First-principles data

Cs2GeBr2Cl4 [I4/mmm, tetragonal] by HSE06 => calculated smallest direct gap 2.63 eV, calculated E_gap with SO coupling 2.52 eV, calculated lowest direct bandgap including spin-orbit interaction 2.52 eV
C9H6FeO8 [P-1, triclinic] by HSE06 => calculated smallest direct gap 3.69 eV, calculated E_gap with SO coupling 3.66 eV
neptunium pentoxide (Np2O5) [C2/c, monoclinic] by HSE06 => calculated smallest direct gap 3.20 eV
LiSbAt4 [C2/m] by HSE06 => calculated smallest direct gap 1.54 eV, calculated E_gap with SO coupling 0.64 eV, calculated lowest direct bandgap including spin-orbit interaction 0.67 eV
Na2PbHfCl8 [P2/m] by HSE06 => calculated smallest direct gap 3.61 eV, calculated E_gap with SO coupling 3.36 eV, calculated lowest direct bandgap including spin-orbit interaction 3.38 eV
orthorhombic lutetium chromite by HSE06 => calculated smallest direct gap 4.52 eV
Pb2ZnO2Cl2 [C2/m] by HSE06 => calculated smallest direct gap 3.65 eV, calculated E_gap with SO coupling 3.34 eV, calculated lowest direct bandgap including spin-orbit interaction 3.44 eV
GaMnNd3S7 [P63, hexagonal] by HSE06 (remark: 4f levels left out) => calculated smallest direct gap 2.96 eV
C10H12FeN6O2PdS4 [P-1, triclinic] by r²SCAN+rVV10 => calculated smallest direct gap 0.29 eV
PdFr2H6 [Fm-3m, cubic] by HSE06 => calculated smallest direct gap 4.39 eV, calculated E_gap with SO coupling 4.28 eV, calculated lowest direct bandgap including spin-orbit interaction 4.28 eV
C10H10BrF6N2P [P21/c, monoclinic] by HSE06 => calculated smallest direct gap 4.87 eV, calculated E_gap with SO coupling 4.85 eV
Cd4Te2SeS [I-42m, tetragonal] by HSE06 => calculated smallest direct gap 1.38 eV, calculated E_gap with SO coupling 1.14 eV, calculated lowest direct bandgap including spin-orbit interaction 1.14 eV